| Compound | Case | Method | Specific surface energy [J/m2] |
|---|---|---|---|
| tetragonal MoO2 (101) surface | 10.4 Å film | PBEsol | 1.37 |